Within LAK on r²SCAN geometries, an In atom (bonded to 6 O at 2.06 to 2.30 Å) in a-InGaZnO (In:Ga:Zn = 3:1:1) (defect-free, quenched sample 2) (remark: such values missed their lab check, which had only other elements; a learned potential made the glass; the sign means little, as η is near 1) is found to have a quadrupole coupling C_Q of ¹¹⁵In of 192 MHz. An In atom (bonded to 6 O; 3.50 Å from the defect) at an O vacancy (charge 0; the missing O was bonded to 1 In, 2 Ga and 1 Zn; nearest metals Ga at 1.5 Å, Zn at 1.7 Å, Ga at 2.4 Å, In at 2.5 Å and In at 3.5 Å) in a-InGaZnO4 obtained at a quenching rate of 270 K ps⁻¹ was studied in DFT-r2SCAN (remark: such values missed their lab check, which had only other elements; a learned potential made the glass), where its quadrupole coupling C_Q of ¹¹⁵In equals 137 MHz and its field-gradient asymmetry η equals 0.58. Within DFT-r2SCAN, an In atom (bonded to 6 O at 2.07 to 2.56 Å) in amorphous In-Ga-Zn oxide (In:Ga:Zn = 2:1:2) (defect-free, quenched sample 1) (remark: such values missed their lab check, which had only other elements; a learned potential made the glass) is found to have a quadrupole coupling C_Q of ¹¹⁵In of -226 MHz and a field-gradient asymmetry η of 0.67. Within DFT-r2SCAN, an In atom (bonded to 5 O; to 6 O without the defect; 3.02 Å from the defect) at interstitial H (charge -1; as H on metal; nearest metals Zn at 1.8 Å, In at 1.8 Å, In at 2.8 Å, Ga at 2.9 Å and In at 3.0 Å) in a-InGaZnO (In:Ga:Zn = 4:1:1) (remark: such values missed their lab check, which had only other elements; a learned potential made the glass; usually not the lowest form at this charge) is found to have a quadrupole coupling C_Q of ¹¹⁵In of 232 MHz and a field-gradient asymmetry η of 0.26. Within r²SCAN with semicore states, an In atom (bonded to 6 O at 2.07 to 2.34 Å) (the lower in coupling of 2 such) in In2O3 (amorphous) (defect-free, quenched sample 1) (remark: such values missed their lab check, which had only other elements; a learned potential made the glass) is found to have a quadrupole coupling C_Q of ¹¹⁵In of -136 MHz. An In atom (with a share of the trapped electrons; neighbours O at 2.12, 2.20, 2.27, 2.31 and 2.48 Å; nearest metal In at 2.91 Å; 4.33 Å from the defect) at interstitial H (charge -1; as a hydroxyl; nearest metals Zn at 2.1 Å, Zn at 2.3 Å, Ga at 2.3 Å, In at 2.7 Å and In at 3.0 Å) in a-InGaZnO (In:Ga:Zn = 2:1:1) was studied in HSE06 on r²SCAN geometries (remark: such values missed their lab check, which had only other elements; a learned potential made the glass; it may ionize in a larger cell; metals trap two of the electrons, and in HSE06 such forms are almost never as stable as charge +1), where its quadrupole coupling C_Q of ¹¹⁵In equals -223 MHz and its field-gradient asymmetry η equals 0.28. Within r²SCAN with semicore states, an In atom (bonded to 5 O at 2.08 to 2.27 Å) in a-InGaZnO (In:Ga:Zn = 10:1:1) (defect-free, quenched sample 2) (remark: such values missed their lab check, which had only other elements; a learned potential made the glass) is found to have a quadrupole coupling C_Q of ¹¹⁵In of 122 MHz. An In atom (bonded to 7 O; to 6 O without the defect; 2.64 Å from the defect) at interstitial H (charge -1; as a hydroxyl; nearest metals Ga at 2.4 Å, In at 2.6 Å, Zn at 2.7 Å, In at 2.7 Å and In at 2.9 Å) in a-InGaZnO (In:Ga:Zn = 3:1:2) was studied in LAK on r²SCAN geometries (remark: such values missed their lab check, which had only other elements; a learned potential made the glass; metals trap two of the electrons, and in HSE06 such forms are almost never as stable as charge +1; includes a lasting rearrangement of the glass; the sign means little, as η is near 1), where its quadrupole coupling C_Q of ¹¹⁵In equals -266 MHz.